First-principles data

As measured, WN (phase not stated) has a formation enthalpy of -24 kJ/mol. We ran PET-OMAD-S (machine-learned potential) on WN (P6_3/mmc) and found that its ΔHf is -0.37 eV per atom.

We ran RPBE+D3 on CuGaBr4 (P2/m) (remark: doubtful: it includes the strain energy of another functional's geometry) and found that its ΔHf is -0.68 eV per atom.